First-principles data

Task: estimate the rev-vdW-DF2 result for Al(CH3)I2* on γ-TiAl(110) with Al termination (remark: some starts fell apart, so it may be short-lived).
Answer: shortest bond from adsorbate Al to surface Ti 2.76 Å, shortest bond from adsorbate Al to surface Al 2.92 Å, shortest bond from adsorbate I to surface Al 2.71 Å, Al-C bond length within the adsorbate 1.98 Å, C-H bond length within the adsorbate 1.10 Å and Al-I bond length within the adsorbate 2.93 Å

Task: estimate the rev-vdW-DF2 result for Al(C2H5)Cl adsorbed on Al-terminated Al3Ti(110).
Answer: shortest bond from adsorbate Al to surface Ti 2.68 Å, shortest bond from adsorbate Al to surface Al 2.87 Å, shortest bond from adsorbate Cl to surface Al 2.38 Å, Al-C bond length within the adsorbate 1.99 Å, longest C-H bond length within the adsorbate 1.11 Å and C-C bond length within the adsorbate 1.54 Å